Sn4Zn4Se7Te (space group P3m1), in the Hg4Zn4Se7Te lattice / MS-PBEl / DOS within ~0.4 eV of EF: 0.140 states/eV per atom
Ba4Rh2AgAuN2 (space group P4/mmm), P4/mmm order with 100% unlike pairs / HSE06 hybrid DFT / DOS within ~0.4 eV of EF: 0.341 states/eV per atom
Ga6AlNSb6 (space group Imm2) / HISS / DOS within ~0.4 eV of EF: 0.031 states/eV per atom
WTiCo8Al2 (space group P3m1) / r2SCAN meta-GGA / DOS within ~0.4 eV of EF: 0.977 states/eV per atom / spin polarisation near the Fermi level: -38.76 % / maximum local spin moment: 1.737 μ_B